| formula | space group | case | functional | result |
|---|---|---|---|---|
| tetragonal BeGe₂MgP₄ | I4̄ | +1% (110) biaxial strain | PBEsol+D3(BJ) | calculated lowest direct bandgap 1.233 eV |
| orthorhombic ordered Sn₀.₅Si₀.₅O₂ | Cmmm | +1% (010) biaxial strain | MACE-MPA-0 (machine-learned potential) | cell volume per atom 10.4 Å³ per atom |